{"compound": "La2Ir3Pd4", "space_group": "Fmmm", "method": "DFT-r2SCAN", "formation energy [eV/atom]": -0.58}
{"compound": "TiNiAgAl", "space_group": "F-43m", "method": "DFT-HSE06", "formation energy [eV/atom]": -0.15}